According to r2SCAN, Zr8N7 (space group C2/m) has a real part of the dielectric function at 633 nm of -16 and an imaginary permittivity ε″ at 633 nm of 15. At the r2SCAN level, Al2 Am6 S14 Si1 (space group P3) shows a heat of formation of -1.67 eV atom⁻¹. According to r2SCAN, Rh2 Y1 Zn2 (space group P4/mbm) has an unsigned quadrupole coupling constant (QCC) of Zn of 10.6 MHz and a Zn NQR frequency ν_NQR (highest line) of 3.16 MHz. According to r2SCAN, Sr2PtGa3 (space group P-6m2) has a D(EF) with spin-orbit interaction of 0.61 per eV per atom. According to r2SCAN, Rh2 Sn1 Y1 (space group Fm-3m) has a D(EF) with spin-orbit interaction of 0.52 per eV per atom. At the r2SCAN+rVV10 level, Ag1 Ga1 Hg2 Se4 (space group I-42m) shows a mean atoms-in-molecules (AIM) basin volume for Ag of 23.8 Å³, a mean atoms-in-molecules (AIM) basin volume for Hg of 26.7 Å³, a mean atoms-in-molecules (AIM) basin volume for Ga of 14.8 Å³ and a mean atoms-in-molecules (AIM) basin volume for Se of 30.4 Å³. At the r2SCAN+rVV10 level, I3 La3 N2 (space group Cmcm) shows a heat of formation of -1.75 eV atom⁻¹. According to r2SCAN, the Mössbauer signal from 99Ru nuclei in Mn1 Ru1 Ta6 (space group I4/mmm) has a ruthenium isomer shift referenced to metallic ruthenium of 0.10 mm/s, a ruthenium nuclear quadrupole coupling e²Qq of -0.31 mm/s, an electric field gradient Vzz at Ru of -4.01 ×10²¹ V/m² and an asymmetry parameter of the electric field gradient at Ru of 0.00.